First-principles data

With DFT (PBEsol), we obtain for Pr2ZnSi in P4/mmm a Fermi velocity averaged over the Fermi surface of 0.694 10⁵ m/s, a spin polarisation of the electronic states near the Fermi level of 81.51 % and a maximum spin magnetic moment on a single atom of 1.961 μ_B.
Calculations on CoHgF2 in R-3m (spins parallel) with DFT-LDA yield a net magnetic moment μ of 0.69 μB/atom.
With r2SCAN+SOC, we obtain for NbLu2LiO6 in P21/c a calculated band gap E_g of 3.93 eV.
With vdW-DF-cx, we obtain for MoYN2 in R-3m (remark: doubtful: it includes the strain energy of another functional's geometry) a heat of formation of -1.40 eV per atom.
Calculations on Ta3Sc2S6 in R32 with DFT (PBEsol) yield an average volume per atom of 17.0 Å3/atom.
Calculations on CdLiSeH in R-3m with DFT (PBEsol) yield an average volume per atom of 18.3 Å3/atom.
With rVV10, we obtain for V2TiReS8 in Amm2 a DOS near E_F (about ±0.4 eV) of 0.546 states/eV per atom and a relative energy taking the Pmm2 atomic ordering with 57% unlike-species pairs as zero of 5.190 meV atom⁻¹.
With DFT (PBEsol), we obtain for Ru3As in Pm-3n (on the lattice of Fe3As) a DOS near E_F (about ±0.2 eV) of 1.150 states/eV per atom.
With PET-OMat-S (machine-learned potential), we obtain for Ag8Cu in C2/m (+1.5% biaxial strain in the (100) plane) an energy relative to the unstrained structure of 3.001 meV atom⁻¹ and a ⟨σ_∥⟩ (tension positive) of 1.826 GPa.
Calculations on Pt2Ni3Ge4 in P3m1 with DFT (PBEsol) yield a DOS near E_F (about ±0.2 eV) of 0.471 states/eV per atom, an isotropic shear modulus μ (Hill approximation) of 51.73 GPa, an E_Hill of 140.6 GPa, a c11 of 225.7 GPa, a c12 of 138.8 GPa and a c13 of 125.1 GPa.
With PET-MAD-S 1.6 (machine-learned potential), we obtain for SnZnBr6 in R-3 a lowest optical phonon frequency at Γ (imaginary shown as negative) of 33.23 cm^-1.
Calculations on In2Sc2P3F3 in C2 (-3% uniaxial strain along [010]) with r2SCAN meta-GGA yield an average volume per atom of 20.3 Å3/atom.